C14H20O3 (space group P-1, No. 2) | r2SCAN+rVV10 shifted to the HSE06 gap | refractive index at 589 nm for light polarized at 33° to b 1.59 | refractive index at 589 nm in a direction 42° from the a axis 1.62 | refractive index (589 nm, 37° from c) 1.70
CaZrPt (space group P4/nmm, No. 129) | r²SCAN | Ca 3d contribution to N(EF) in states per eV per Ca atom 0.48 | Zr 4d contribution to N(EF) in states per eV per Zr atom 0.92 | Pt 5d contribution to N(EF) in states per eV per Pt atom 0.12
BaSr2Si3O9 (space group P-1) | r²SCAN | C24 7.8 GPa | C25 -2.1 GPa | C26 -5.5 GPa | C34 9.3 GPa | C35 -2.4 GPa | C36 -1.1 GPa
Ra2PtScO6 (space group Fm-3m, No. 225) | r²SCAN | interband imaginary permittivity ε″ at 0.5 eV 2.8 | interband imaginary permittivity ε″ at 0.75 eV 0.80 | interband imaginary permittivity ε″ at 1 eV 1.5 | interband imaginary permittivity ε″ at 1.25 eV 1.8 | interband imaginary permittivity ε″ at 1.5 eV 3.6 | interband imaginary permittivity ε″ at 2 eV 0.54
SrSbS3 (space group C2/m, No. 12) | r2SCAN+rVV10 | shortest S–S distance 2.11 Å | Sb–S nearest-neighbor distance 2.42 Å | Sr–S nearest-neighbor distance 3.00 Å
BaAgAuTe2 (space group Cmme, No. 67) | r2SCAN+rVV10 | electric field gradient (EFG) Vzz at silver nuclei 2.21 ×10²¹ V/m² | η of the EFG at Ag 0.92 | electric field gradient (EFG) Vzz at barium nuclei 2.48 ×10²¹ V/m² | η of the EFG at Ba 0.96 | Ba quadrupolar coupling constant CQ (absolute value) 14.1 MHz | highest-frequency Ba NQR line 8.09 MHz
Lu4(Te4O10)(SO4)4 (space group P-1, No. 2) | r²SCAN | 5p orbital population per Te atom (occupied states) 1.9 | normalized first moment of the occupied Te 5p projected density of states about the VBM -3.70 eV | 3p orbital population per S atom (occupied states) 1.2 | normalized first moment of the occupied S 3p projected density of states about the VBM -6.42 eV | 2p orbital population per O atom (occupied states) 4.9 | normalized first moment of the occupied O 2p projected density of states about the VBM -2.65 eV
Mn2Au4Zn3 (space group C2/m, No. 12) | r²SCAN | atomic volume 15.9 Å3/atom